Within r²SCAN, an interstitial Ag atom (Agᵢ) in monoclinic hafnium dioxide (net spin 0 μB at charge +3 and 1 μB at charge +2) (remark: the host also self-traps holes; such energies were too low in their lab check) is found to have an optical ionization energy (vertical) for hole detrapping from charge +3 of 1.58 eV.